Mo in Im-3m, no. 229, Ta solute substituting for Mo at the 71° mixed dislocation with Burgers vector 1/2⟨111⟩, 1/2⟨111⟩(110) slip system, dislocation line along ⟨111⟩, one defect every 8.1 Å along the dislocation by RPBE on PBEsol geometries (remark: the same calculation in r2SCAN missed its lab check in other metals) -> dislocation binding energy Eb (Eb > 0 means attraction) 0.17 eV